Computed values

Within r2SCAN+rVV10, AgGa2Se4 (P-42m, No. 111) is found to have a unscreened plasma energy of free electrons of 2.70 eV, a least unscreened plasma energy over polarisations of 1.06 eV, a lowest plasmon of 16.25 eV, a sunlight absorbed by an opaque piece of 73 %, a daylight through a 10 nm film of 82 % and a width of hyperbolic range of 0.56 eV. Within r2SCAN+rVV10, NbV2Te6 (C2/m, No. 12) is found to have a computed band gap of 0.00 eV. Within r²SCAN, Zr3NiIrAuZn3 (P-6, No. 174) is found to have a field gradient Vzz (Zr) of 4.56 ×10²¹ V/m², a field gradient's asymmetry (Zr) of 0.38, a quadrupole coupling size (Zr) of 19.4 MHz, a highest NQR line (Zr) of 5.67 MHz, a field gradient Vzz (Ni) of 6.06 ×10²¹ V/m² and a field gradient's asymmetry (Ni) of 0.00. Within r²SCAN, CrFe2Zn (Cmmm, No. 65) is found to have an absorption of a small sphere in water (400 to 700 nm) of 12 μm²/μm³ and an absorption of a small sphere in water (700 to 1350 nm) of 4.8 μm²/μm³. Within r²SCAN, Y4AgZnAl2 (R-3m) is found to have an interband ε2 (0.5 eV) of 33, an interband ε2 (0.75 eV) of 22, an interband ε2 (1 eV) of 12, an interband ε2 (1.25 eV) of 24, an interband ε2 (1.5 eV) of 28 and an interband ε2 (2 eV) of 21. As measured, V3Sn (cubic, Pm-3n) has a formation enthalpy of -66.9 kJ/mol (298 K). V3Sn (Cmcm, No. 63) was studied in r²SCAN, where its energy of formation equals -0.11 eV per atom. Y2WC2 (P4_2/mnm, No. 136) was studied in r²SCAN, where its mean interband ε2 from 800 to 2500 nm equals 24. Y3Cu9Zn2 (Immm, No. 71) was studied in r²SCAN, where its states at the Fermi level equals 0.52 per eV per atom. MnSc2TeO8 (Cmmm) was studied in r2SCAN+U shifted to the HSE06 gap, where its refractive index at 589 nm (along a) equals 2.28, its refractive index at 589 nm (along b) equals 2.09 and its refractive index at 589 nm (along c) equals 2.41. MgNi4Si6 (I-42m, No. 121) was studied in r²SCAN, where its reflectance (450 nm) equals 50 %, its reflectance (550 nm) equals 44 %, its reflectance (633 nm) equals 45 % and its reflectance (650 nm) equals 45 %. Within r2SCAN+rVV10, EuCuScTe3 (Cmcm, No. 63) is found to have a magnetisation of 0.51 T. C15 ThIr2 was studied in r²SCAN, where its mean Bader charge (Th) equals 1.71 e and its mean Bader charge (Ir) equals -0.85 e.